[HSE06 hybrid DFT] CdIn₄P₄Se(112̄0) surface (space group R3m), 8.4 Å thick: theoretical band-gap energy = 1.92 eV
[MS-PBEl] Y₃Pd₂ (space group P4/mbm): theoretical band-gap energy = 0.00 eV
[r²SCAN+D3(BJ)] P₂Se₃ (space group P2₁/c): theoretical band-gap energy = 1.95 eV
[r²SCAN+rVV10] NbMn2S6 (space group C2/m): theoretical band-gap energy = 0.00 eV
[PBEsol+DMFT] Y2Cr2CSi2 (space group C2/m), (100) surface, 12.8 Å film: theoretical band-gap energy = 0.00 eV
[HSE06 hybrid DFT] W₂IrRh(100) surface (space group I4/mmm), 3.9 Å thick: theoretical band-gap energy = 0.00 eV
[revTPSS] Ni₃Sb (space group Pm3̄m): theoretical band-gap energy = 0.00 eV
[HSE06 hybrid DFT] In3AlP2As2 (space group Fmm2): theoretical band-gap energy = 1.47 eV
[HISS+SOC] La3NOS2 (space group C2/m), (100) surface, 7.8 Å film: theoretical band-gap energy = 2.20 eV
[HSE06 hybrid DFT] Sc4NiCu2Ga (space group R-3m), (11-20) surface, 11.4 Å film: theoretical band-gap energy = 0.00 eV
[HSE06 hybrid DFT] V5Cr (space group P63/mmc), (10-10) surface, 4.3 Å film: theoretical band-gap energy = 0.00 eV
[HISS] HfAs (space group Cmcm): theoretical band-gap energy = 0.00 eV
[vdW-DF-cx] ZrSnSe₄ (space group P2/m): theoretical band-gap energy = 0.00 eV
[HSE06 hybrid DFT] MnCu3Al6 (space group P3m1), (11-20) surface, 4.1 Å film: theoretical band-gap energy = 0.00 eV
[HSE06 hybrid DFT] Sc₄IrCu₂In (space group R3̄m): theoretical band-gap energy = 0.00 eV
[r2SCAN meta-GGA] Sr₂Pd₂Ag(100) surface (space group P4/mbm), 11.1 Å thick: theoretical band-gap energy = 0.00 eV
[HSE06 hybrid DFT] Cr2Mn, (0001) film, about 12 Å thick ({111} on the underlying cubic axes), with V for the outermost Cr: theoretical band-gap energy = 0.00 eV
[HSE06 hybrid DFT] Fe2Co3Pt3Ni4 (space group P-1): theoretical band-gap energy = 0.00 eV
[HSE06 hybrid DFT] Hf₃TaRh₂(110) surface (space group P4/mmm), 4.6 Å thick: theoretical band-gap energy = 0.00 eV
[HSE06 hybrid DFT] ZrNb₃Fe₄P₄ (space group Pm): theoretical band-gap energy = 0.00 eV
[v2-sregTM] YCuP (space group P6̄m2): theoretical band-gap energy = 0.00 eV
[HSE03] Ga2AlAsTe3 (space group Cm), (010) surface, 4.1 Å film: theoretical band-gap energy = 2.39 eV
[HSE03] orthorhombic YPdAl(001) surface, 11.5 Å thick: theoretical band-gap energy = 0.00 eV
[HISS] SrTe₃(100) surface (space group P4̄2₁m), 15.5 Å thick: theoretical band-gap energy = 1.71 eV